Simulation summary

With HSE06, we obtain for a (10-1)-oriented surface of C16H16I2O14Zn2 (C2) (terminated by O (out of HO), with O (out of HO), 2 H, C (out of COI), OI (out of COI), H (out of HO), H (out of HO) and CH beneath, from the bulk band edges) an ionisation energy of 7.4 eV. With r2SCAN+U, we obtain for a (010)-oriented surface of Co3Se4O10Cl2 (C2/m) (terminated by 3 O, with Co beneath, from the bulk band edges) an ionisation energy of 6.9 eV. Calculations on the (01-18) surface of CuPt-ordered GaAlAs2 (R3m) (ending in GaAlAs2 over GaAlAs2, from the bulk band edges) with HSE06 yield an ionisation energy of 5.5 eV. With HSE06, we obtain for a (100)-oriented surface of Bi5La3O12 (I-43m) (terminated by half a plane of La2Bi4, with Bi beneath, from the bulk band edges) an ionisation energy of 5.3 eV. With r2SCAN+rVV10, we obtain for a (100)-oriented surface of AlGaSrTe4 (P4/nbm) (terminated by 2 Te, with SrGaAl beneath, from the bulk band edges) an ionisation energy of 5.7 eV. With HSE06, we obtain for the (101) surface of NaHF2 (Pnnm) (ending in F over NaH, from the bulk band edges) an ionisation energy of 10.0 eV. With HSE06, we obtain for the (001) surface of Ba2Cd(BO3)2 (C2/m) (ending in Ba over 2 O, from the bulk band edges) an ionisation energy of 5.0 eV. With r2SCAN+rVV10, we obtain for a (10-12)-oriented surface of B8 MgTe (Te-terminated, with 2 Mg beneath, from the bulk band edges) an ionisation energy of 5.1 eV. With HSE06, we obtain for the (101) surface of Hg2SnSiP4 (I-4) (ending in half a plane of P over Hg, from the bulk band edges) an ionisation energy of 5.9 eV. With HSE06, we obtain for a (10-11)-oriented surface of NZP-type BaTi4P6O24 (O-terminated, with O, PO2 and Ti beneath, from the bulk band edges) an ionisation energy of 11.2 eV. With HSE06, we obtain for a (01-1)-oriented surface of Sm(NH2SO3)3·2H2O (P-1) (terminated by O (out of HO), with H, H (out of HO) and O beneath, from the bulk band edges) (remark: 4f levels left out) an ionisation energy of 8.9 eV. With HSE06, we obtain for a (10-1)-oriented surface of MoBaF6 (P-1) (F-terminated, with F, F and BaMo beneath, from the bulk band edges) an ionisation energy of 7.1 eV. Calculations on a (111)-oriented surface of antifluorite Be2C (Be-terminated, with C beneath, from the bulk band edges) with HSE06 yield an ionisation energy of 3.7 eV. With HSE06, we obtain for the (112) surface of Sr3Cu2O5 (Immm) (ending in Cu over O, from the bulk band edges) an ionisation energy of 5.6 eV. Calculations on a (001)-oriented surface of ordered AlAs0.5P0.5 (P-4m2) (terminated by half a plane of Al, with P beneath, from the bulk band edges) with r2SCAN yield an ionisation energy of 5.7 eV. With HSE06, we obtain for a (101)-oriented surface of chalcopyrite In0.5Ga0.5P (terminated by half a plane of P, with In beneath, from the bulk band edges) an ionisation energy of 5.3 eV.